Computed values

1. an O vacancy near the interface of amorphous Al2O3 on amorphous InGaZnO4, 0.7 Å into the amorphous InGaZnO4 from interface 2, at a site bonded to 1 Al + 1 Ga + 1 In: r²SCAN (remark: one site in one model; a metastable level in HSE06; the glass itself may hold the carrier; the same calculation in HSE06 missed its lab check) +1/0 CTL referenced to the VBM of amorphous InGaZnO<sub>4</sub> 1.00 eV
2. P21/c-phase HfO<sub>2</sub> with 6.25% of cation sites Y, 3.12% of cation sites Si and 1.56% of O sites vacant to compensate charge, cell and ions relaxed to zero stress, single Hf<sub>29</sub>Y<sub>2</sub>SiO<sub>63</sub> SQS cell: PBEsol (remark: not checked against measurements) computed E<sub>gap</sub> (counting any defect levels) 3.97 eV
3. reduced-density amorphous InGaZnO<sub>4</sub> (ρ = 4.75 g cm⁻³), Zn atom (bonded to 4 O; 2.38 Å from the defect) at interstitial H (charge +1; as a hydroxyl; nearest metals Zn at 2.4 Å, Zn at 2.4 Å, Ga at 2.7 Å, In at 2.9 Å and Zn at 3.4 Å): LAK on r2SCAN geometries (remark: such values missed their lab check; a learned potential made the glass) nuclear quadrupole coupling constant C_Q of ⁶⁷Zn 31.9 MHz
4. the gas-phase dissociative electron attachment e⁻ + MoOCl2 → MoCl2 + O⁻: CCSD(T)//ωB97X-D3(BJ) (remark: not checked against measurements; some of this molecule's thresholds have a large triples correction) thermochemical reaction threshold ΔE(0 K) 5.40 eV
5. Rh(CH<sub>2</sub>CHCH<sub>2</sub>)<sub>3</sub>* dissociation into Rh(CH<sub>2</sub>CHCH<sub>2</sub>)<sub>2</sub>* and CH<sub>2</sub>CHCH<sub>2</sub>* on Rh(111): harmonic transition-state theory on RPBE//rev-vdW-DF2 (remark: it probably has a faster way to split; the saddle is mainly another motion than the bond's breaking; the reactant is unbound in this method, so this means little) log10(k<sub>1</sub>/s⁻¹), forward step, T = 200 °C 6.6, log10(k<sub>1</sub>/s⁻¹), forward step, T = 300 °C 7.7, log10(k<sub>1</sub>/s⁻¹), forward step, T = 400 °C 8.4
6. clean RuAl(110), surface Al atom (bonded to 6 Ru and 3 Al, and to N of the adsorbate; 0.2 Å above the adsorbate-free surface's top heavy atom) beside intact adsorbed ZrCp(NMe2)3, adsorbed at an areal density of 1.00/nm²: r2SCAN on r2SCAN+rVV10 geometries Bader charge on Al in the ground state 1.83 e, QTAIM charge of Al in the presence of the core hole, including the hole's charge 0.44 e
7. amorphous indium-zinc oxide (1:2 In:Zn), O atom (bonded to 1 In and 3 Zn at 1.95 to 2.13 Å), defect-free quenched configuration #2: HSE06 on r2SCAN geometries (remark: such values missed their lab check; a learned potential made the glass) ¹⁷O C_Q 1.99 MHz
8. tetragonal (P42/nmc) Hf0.5Zr0.5O2 with La on 6.25% of the cation sites, Ce on 3.12% of the cation sites and compensating vacancies on 1.56% of the O sites, stress-free, one quasi-random Zr15Hf14La2CeO63 cell: LDA (remark: not checked against measurements) pseudocubic short-axis length 5.066 Å, b<sub>pc</sub> (a<sub>pc</sub> ≤ b<sub>pc</sub> ≤ c<sub>pc</sub>) 5.084 Å, longest pseudocubic lattice constant 5.116 Å
9. wurtzite-type ZnO with lithium substituted on 4.17% and indium on 4.17% of the cation sites, 0 GPa, Zn<sub>44</sub>Li<sub>2</sub>In<sub>2</sub>O<sub>48</sub> quasirandom supercell, single configuration, one polar domain: PBEsol (remark: the same calculation in r2SCAN+rVV10 missed its lab check) piezo coefficient d33 13.4 pm/V, piezo coefficient d31 -6.6 pm/V, piezo coefficient d15 -14.4 pm/V, effective piezoelectric coefficient d33,f of a clamped film along c 6.61 pm/V
10. Pca2₁ HfO<sub>2</sub> with 6.25% Gd on cation sites, compensated by vacancies on 1.56% of O sites, (111) film, +3% biaxial strain, Hf<sub>30</sub>Gd<sub>2</sub>O<sub>63</sub> SQS cell, single domain, axis 1 = long axis, axis 3 ∥ P (fluorite reference): PBEsol (remark: not checked against measurements) stiffness tensor element c<sub>44</sub> 72 GPa, stiffness tensor element c<sub>55</sub> 21 GPa, stiffness tensor element c<sub>66</sub> 77 GPa
11. wurtzite ZnO with Li on 16.7% of the cation sites and Sc on 16.7% of the cation sites, stress-free, one quasi-random Zn32Li8Sc8O48 cell, single domain: r2SCAN+rVV10 (remark: this method missed its lab check) piezo coefficient d33 44.1 pm/V, piezo coefficient d31 -17.3 pm/V, piezo coefficient d15 -9.9 pm/V, effective piezoelectric coefficient d33,f of a clamped film along c 17.78 pm/V
12. bare β-Si3N4(0001), etch step *NH2 + *NH → *N + NH3(g) (NH3 forming from NH2 and a neighbouring NH; once the site has reacted with 3 HCl), 1.50 nm² cell: r2SCAN+rVV10 (remark: the surface is metastable, as it has a lower form) N-H separation at the saddle point (bond formed in the reaction) 1.72 Å, N-H separation at the saddle point (bond broken in the reaction) 1.12 Å, N–Si distance at the saddle point, shorter of two bonds broken by the reaction 1.77 Å, r‡(N-Si), longer of two cleaved bonds 2.90 Å, lower bound on the barrier's imaginary frequency along the reaction coordinate at the transition state 834 cm^-1